Computed values

Calculations on Sn6NiTm2(110) surface (space group Cmmm) (terminated by Sn over Tm) with r2SCAN yield an average surface stress (fxx + fyy)/2 (positive in tension) of 1.4 N/m.
Calculations on the (10-10) surface of SrPdP (space group P63/mmc) (ending in half a plane of Sr over PdP) with r2SCAN yield an E_vac − EF of 2.5 eV.
With r²SCAN with HSE06 band edges, we obtain for fluorine on the sulfur site in ZnCu2SiTeS3 (space group Cm) (at (0.86, 0, 0.71) on Wyckoff site 2a, growth optimized to form this defect) an energy of defect formation with the Fermi level at the gap centre of 1.62 eV.
Calculations on N on O's site in cerussite (PbCO3) (space group Pnma) (site 4c at 0.1 0.25 0.59) with HSE06 yield an ε(+1/0) − Ev of 0.70 eV, a donor ionization energy (+1/0) of 3.92 eV, an acceptor ionization energy (0/−1) of 1.81 eV and an Ec − ε(0/−1) of 2.82 eV.
With HSE06, we obtain for the (10-17) surface of InGeTe3 (space group R-3) (ending in Te over Te (out of GeTe), Ge (out of GeTe), In, Te and Te, from the bulk band edges) a valence band maximum below the vacuum level of 5.7 eV.
Calculations on ZrTl2I5Cl (space group I4mm) with r²SCAN+rVV10 yield a NN Zr–Cl separation of 2.41 Å, a NN Zr–I separation of 2.82 Å and a NN Tl–I separation of 3.65 Å.
Calculations on a vacant nitrogen site in Mg2AsN3 (space group Cmc21) (8b site (0.15, 0.19, 0.41)) with r²SCAN with HSE06 band edges (remark: further charges may be stable) yield an ε(+2/+1) − Ev of 0.12 eV and an Ec − ε(+2/+1) of 3.98 eV.
Calculations on ZnCuBa2 (space group P63/mmc) with r²SCAN+rVV10 yield an exfoliation energy (E_exf) of 33.1 meV/Å², an E_exf of 145 meV per atom, an E_exf (lower-energy stacking) of 33.3 meV/Å², a N(EF) of the monolayer of 0.90 per eV per atom and a Φ_monolayer of 2.71 eV.
With r²SCAN+rVV10, we obtain for Sn2CaO3 (space group Pnma) a NN Sn–O separation of 2.05 Å and a NN Ca–O separation of 2.31 Å.
With r²SCAN with HSE06 band edges, we obtain for chlorine on the sulfur site in Ag2GeS3 (space group Cmc21) (8b site (0.16, 0.2, 0.39)) (remark: further charges may be stable) an ε(+1/−1) − Ev of 1.26 eV and an Ec − ε(+1/−1) of 0.37 eV.
Calculations on Fe2VB4(001) surface (space group Immm) (terminated by Fe over B) with r2SCAN yield an average surface stress (fxx + fyy)/2 (positive in tension) of 2.3 N/m.
Calculations on a randomly mixed alloy of Mo(S1−xTex)2 (x = 0.25) (space group P63/mmc) with HSE06 yield a bandgap calculated with spin–orbit coupling (SOC) of 1.42 eV, a theoretical minimum direct band gap over the sampled k-points of 2.51 eV and a theoretical band gap bowing parameter of 0.02 eV.